First-principles data

crystal & system & method & remark & result \\
\hline
reaction Cu(acac)* → Cu* + acac* on Al-terminated θ-CuAl2(001) & acac: acetylacetonate & optB88-vdW//rev-vdW-DF2 & this method puts whole depositions too far uphill; the surface itself rearranges & reaction energy (each species adsorbed separately) -0.21 eV \\
O1 Zn1 & defect pair of Ga at the Zn position and a Zn-site vacancy, charge +1, spin 1, about Cs symmetry, nucleus: Zn with 4 O at 1.94 to 2.00 Å, 2.0 Å from the atom with the most spin, mean of 2 alike, the higher in isotropic coupling's size of 2 such & HSE & - & quadrupole coupling eQVzz/h of ⁶⁷Zn 17.4 MHz; field-gradient asymmetry η 0.26; net spin on the atom (in its Voronoi cell) 0.006 electrons; net s spin on the atom (in its PAW sphere) -0.005 electrons; net p spin on the atom (in its PAW sphere) -0.006 electrons; net d spin on the atom (in its PAW sphere) 0.017 electrons \\
gas-phase reaction HfCl4 + Si(OH)(CH3)(OSiH3)2 → Hf(OSi(CH3)(OSiH3)2)Cl3 + HCl & second reactant: a molecular model of a silanol beside a methyl; surface modeled: a low-k organosilicate & transition-state theory with Eckart tunneling on ωB97M-V//ωB97X-D3(BJ) & not checked against measurements; another of the model's groups binds in the highest saddle, which may lie too low; overstated, as the saddle lies below the reactants & log10 of the reaction probability per collision (100 °C, high-pressure limit) -3.1; log10 of the reaction probability per collision (200 °C, high-pressure limit) -4.0; log10 of the reaction probability per collision (300 °C, high-pressure limit) -4.5; log10 of the reaction probability per collision (400 °C, high-pressure limit) -4.9 \\
perovskite SrTiO3 supercell of 8 formula units with 1 Ti replaced by In and another 1 by Ta & lowest arrangement found, stress-free, space group P1, pseudocubic axes a ≤ b ≤ c & PBEsol on r2SCAN+rVV10 geometries & not checked against measurements; functionals give different space groups & mean Born effective charge of O along a -3.02 e; mean Born effective charge of O along b -3.01 e; mean Born effective charge of O along c -2.86 e \\